Crystal; Theory; Remark; r(Cl···H) in the product (cleaved bond) [angstrom]; Product Mayer bond order for the broken chlorine–hydrogen bond; Length of the new iridium–chlorine bond in the reaction product [angstrom]; Mayer bond order of the new Ir-Cl bond in the product; Length of the new iridium–hydrogen bond in the reaction product [angstrom]; Mayer bond order of the new Ir-H bond in the product
gas-phase oxidative-addition pathway from Ir(CH₂CHCH₂)(CO)₂ + HCl to IrH(CH₂CHCH₂)Cl(CO)₂; ωB97X-D3(BJ); the path may end in a higher isomer of the product; 4.04; 0.10; 2.45; 0.60; 1.59; 0.81